DFT results

r²SCAN+rVV10 run on Cu2 Mn1 Te2 (R-3m) finished: magnetic moment = 0.00 Bohr magnetons per atom
DFT (PBE) run on Bi4 Pb5 Pd1 (I-4) finished: mean atomic volume = 31.7 Å³/atom